DFT results

NiAs-type MoN, (0001) plane strained biaxially by +4.5%, remaining dimensions unchanged by SevenNet-0 (machine-learned potential) → energy relative to the unstrained cell 84.19 meV/atom, mean in-plane stress, positive in tension 26.54 GPa
ordered W0.5Mo0.5Se2, nanosheet, +1.5% in-plane uniaxial strain perpendicular to the shortest lattice vector by Stillinger-Weber (force field) → energy relative to the unstrained cell 2.475 meV/atom, uniaxial stress, positive in tension 1.678 N/m
NaO4I [I41/a], under uniaxial strain of +2.4% in the [110] direction by r²SCAN → energy relative to the unstrained cell 1.023 meV/atom, uniaxial stress, positive in tension 0.961 GPa
TaCuS3 [Pnma], +2.4% isotropic strain within the (001) plane by PET-OMat-S+D3(BJ) (machine-learned potential) → energy relative to the unstrained cell 7.640 meV/atom, mean in-plane stress, positive in tension 2.629 GPa
LiBaTeF [P4/nmm], -0.8% isotropic strain within the (110) plane by r²SCAN → energy relative to the unstrained cell 0.804 meV/atom, mean in-plane stress, positive in tension -0.514 GPa
Hg2MgSTe2 [Imm2], +2% uniaxial strain along [100], other dimensions held by MACE-MPA-0 (machine-learned potential) → energy relative to the unstrained cell 2.719 meV/atom, uniaxial stress, positive in tension 1.324 GPa
ordered Si0.5Ge0.5 [R-3m], under uniaxial strain of +1% in the [11-20] direction by Tersoff (force field) → energy relative to the unstrained cell 0.964 meV/atom, uniaxial stress, positive in tension 1.448 GPa
ordered Ta0.5Nb0.5N [Imm2], under uniaxial strain of +2% in the [001] direction by MACE-MPA-0 (machine-learned potential) → energy relative to the unstrained cell 6.927 meV/atom, uniaxial stress, positive in tension 10.14 GPa
Ti2ZrPb3O9 [Cmm2], under uniaxial strain of +2.4% in the [010] direction by MACE-MPA-0 (machine-learned potential) → energy relative to the unstrained cell 2.717 meV/atom, uniaxial stress, positive in tension 2.261 GPa
ordered Ge0.5Si0.5O2 [Cmmm], under uniaxial strain of +3% in the [010] direction by rigid-ion Morse (force field) → energy relative to the unstrained cell 10.84 meV/atom, uniaxial stress, positive in tension 12.50 GPa
AlInCu2O4 [Imm2], -2% isotropic strain within the (100) plane by SevenNet-l3i5+D3(BJ) (machine-learned potential) → energy relative to the unstrained cell 11.44 meV/atom, mean in-plane stress, positive in tension -7.868 GPa
Sc2YN3 [P-3m1], (10-10) plane strained biaxially by +2%, remaining dimensions unchanged by CHGNet 0.3.0 (machine-learned potential) → energy relative to the unstrained cell 11.82 meV/atom, mean in-plane stress, positive in tension 7.538 GPa
HfSSe [P3m1], -1% isotropic strain within the (0001) plane by PBE+D3(BJ) → energy relative to the unstrained cell 2.375 meV/atom, mean in-plane stress, positive in tension -1.614 GPa
chalcopyrite CuInSe2 [I-42d], +2.25% uniaxial strain along [110] by MACE-MPA-0 (machine-learned potential) → energy relative to the unstrained cell 2.026 meV/atom, uniaxial stress, positive in tension 1.132 GPa
InScY6N8 [P2/m], -0.5% isotropic strain within the (001) plane by PET-OMat-S (machine-learned potential) → energy relative to the unstrained cell 0.800 meV/atom, mean in-plane stress, positive in tension -1.831 GPa
Ni2PtMn [Pmmm], under uniaxial strain of +1% in the [001] direction by PET-OMat-S (machine-learned potential) → energy relative to the unstrained cell 0.758 meV/atom, uniaxial stress, positive in tension 1.881 GPa
ordered CoSn0.5Si0.5 [Imm2], -3% isotropic strain within the (100) plane by PBE (remark: doubtful) → energy relative to the unstrained cell 26.08 meV/atom
NiCo2FeB2 [Cm], +2% isotropic strain within the (001) plane by PET-OMat-S (machine-learned potential) → energy relative to the unstrained cell 8.595 meV/atom, mean in-plane stress, positive in tension 7.578 GPa
SnGe4SiN8 [Pm], under uniaxial strain of -0.8% in the [100] direction by PBEsol → energy relative to the unstrained cell 0.427 meV/atom, uniaxial stress, positive in tension -1.238 GPa
calcite-type GaBO3, +1% isotropic strain within the (10-10) plane by PET-MAD-S 1.6 (machine-learned potential) → energy relative to the unstrained cell 2.022 meV/atom, mean in-plane stress, positive in tension 3.651 GPa
berlinite (AlPO4) [P3121], +3% uniaxial strain along [11-20], other dimensions held by PBEsol → energy relative to the unstrained cell 1.678 meV/atom, uniaxial stress, positive in tension 1.858 GPa
Sn4Pt [Ccce], +0.5% isotropic strain within the (001) plane by PET-OMat-S (machine-learned potential) → energy relative to the unstrained cell 0.315 meV/atom, mean in-plane stress, positive in tension 0.416 GPa
α-SnO [P4/nmm], +1.6% biaxial strain in the (001) plane by revPBE+D3(BJ) → energy relative to the unstrained cell 4.213 meV/atom, mean in-plane stress, positive in tension 2.395 GPa
BiBa2SbO6 [R-3], +0.8% isotropic strain within the (10-10) plane by MACE-MPA-0 (machine-learned potential) → energy relative to the unstrained cell 0.409 meV/atom, mean in-plane stress, positive in tension 0.657 GPa
Bi2InAg [Immm], -1% isotropic strain within the (001) plane by PET-OMAD-S (machine-learned potential) → energy relative to the unstrained cell 0.937 meV/atom, mean in-plane stress, positive in tension -0.550 GPa
TaInPCl, sheet, -1.5% biaxial strain in its plane by MACE-MPA-0 (machine-learned potential) → energy relative to the unstrained cell 4.696 meV/atom, mean in-plane stress, positive in tension -2.218 N/m
V2MnCoO7 [C2], under uniaxial strain of +1.5% in the [010] direction by MACE-MPA-0 (machine-learned potential) → energy relative to the unstrained cell 0.664 meV/atom, uniaxial stress, positive in tension 1.118 GPa
ordered Mg0.5Zn0.5O [Pmn21], under uniaxial strain of +2% in the [010] direction by PBE+D3(BJ) → energy relative to the unstrained cell 0.783 meV/atom, uniaxial stress, positive in tension 1.162 GPa
hexagonal WC [P-6m2], +3% biaxial strain in the (0001) plane by PET-OMAD-S (machine-learned potential) → energy relative to the unstrained cell 40.58 meV/atom, mean in-plane stress, positive in tension 20.11 GPa
Ni3ZnO4 [R-3m], -1% isotropic strain within the (0001) plane by rigid-ion Morse (force field) → energy relative to the unstrained cell 2.290 meV/atom, mean in-plane stress, positive in tension -4.072 GPa
CuAlCr4S8 [F-43m], +1% biaxial strain in the (111) plane, other dimensions held by MACE-MPA-0 (machine-learned potential) → energy relative to the unstrained cell 2.265 meV/atom, mean in-plane stress, positive in tension 2.013 GPa
CdYCsSe3 [Cmcm], -1% isotropic strain within the (010) plane by AM05 → energy relative to the unstrained cell 1.446 meV/atom, mean in-plane stress, positive in tension -0.749 GPa